Simulation summary

At the DFT-PBEsol level, ferroselite (FeSe2) ((100) in-plane biaxial strain of +1.2%) shows a maximum first-shell bond length around iron of 2.356 Å and a strain along the (100) plane normal of -0.750 %.